First-principles data

crystal  case  method  remark  result
oxygen interstitial close to the amorphous HfO2/amorphous InGaZn4O7 interface  z = 4.3 Å into a-HfO2 (z = 0 at interface 1), bonding neighbors: q = +2, 2 Hf + 1 O, and q = -2, 3 Hf  TASK  one site in one model; a metastable level in HSE06; the glass itself may hold the carrier; not converged with the cell's size; the same calculation in HSE06 missed its lab check  transition level above valence band of amorphous InGaZn4O7 (0/-1) 1.51 eV; transition level above valence band of amorphous InGaZn4O7 (-1/-2) 0.66 eV
hydrogen interstitial close to the amorphous Al2O3/amorphous InGaZn4O7 interface  1.5 Å from interface 2 in a-Al2O3, bonded to 1 O for q = +1 and to 2 Al for q = -1  HISS  one site in one model; a metastable level in HSE06; the same calculation in HSE06 missed its lab check  transition level above valence band of amorphous InGaZn4O7 (0/-1) 1.99 eV